DFT results

formula	space group	system	theory	remark	sole stable charge state [e]
4H-SiC	P63mc	interstitial K	DD-RSH-CAM	the carriers may be the host's own; a lower state may be missing; a further charge may be stable; this method missed its lab check	1
Ta3N5	Cmcm	interstitial Ar	r²SCAN with HSE06 band edges	a lower state may be missing	0.00